Simulation summary

Q: What does HSE06 on r2SCAN+rVV10 geometries give for Sn-substituted Hf0.5Zr0.5O2 (monoclinic, P21/c) with a Sn cation fraction of 6.25% (epitaxial constraint: polar phase (111), biaxial strain +2%, orientation of lowest energy for this phase, 1 SQS, Hf15Zr15Sn2O64) (remark: not checked against measurements)?
A: The computed band gap (counting any defect levels) is 5.5 eV.

Q: What does HSE06 on r2SCAN+rVV10 geometries give for rocksalt-structured GaN with 16.7% of its cation sites taken by Mg and 16.7% by Ge (fully relaxed, single Ga32Mg8Ge8N48 SQS) (remark: this method missed its lab check)?
A: The computed band gap (counting any defect levels) is 2.1 eV.

Task: estimate the HSE06 on r2SCAN+rVV10 geometries result for yttrium-doped o-HfO2 (Pbcn), dopant content 6.25% of cation sites, compensating oxygen-vacancy content 1.56% of oxygen sites (epitaxial constraint: polar phase (111), biaxial strain +3%, orientation of lowest energy for this phase, 1 SQS, Hf30Y2O63) (remark: not checked against measurements).
Answer: computed band gap (counting any defect levels) 5.1 eV

Task: estimate the DFT (PBEsol) result for an SnS-type monolayer of PbSnS2 (Sn and S above, Pb and S below) (relaxed from a polar initial structure) (remark: not checked against measurements).
Answer: computed band gap 1.3 eV

Task: estimate the HSE06 on r2SCAN+rVV10 geometries result for polar orthorhombic (Pca21) HfO2 with La on 6.25% of the cation sites, compensating vacancies on 1.56% of the O sites and uncompensated vacancies on 1.56% of the O sites (stress-free, one quasi-random Hf30La2O62 cell, uniform polarization reversal with oxygen crossing the cation planes, through Pbcm) (remark: an electronic state is unsure; a structure wasn't relaxed in its final electronic state).
Answer: computed band gap (at the transition state) 1.9 eV